First-principles data

Q: What does r²SCAN ΔSCF on r²SCAN+rVV10 geometries give for a surface Ir atom (bonded to 9 Ir, and to F of the adsorbate; level with the adsorbate-free surface's top heavy atom; one of 2 alike) beside reacted F2 (split into 2 × F (on Ir)) on Ir(111) (clean surface) (0.98 nm⁻² coverage) (remark: its lab check passed, but had no case like this; other products may be lower)?
A: The EB(Ir 4f7/2) (EF = 0, calibrated to one experimental line) is 60.94 eV, the iridium 4f7/2 core-electron binding energy shift (ΔCEBE) from the same level in the substrate is 0.13 eV, the Ir 4f7/2 initial-state shift vs. the substrate line is 0.15 eV and the Ir 4f7/2 final-state shift vs. the substrate line is -0.02 eV.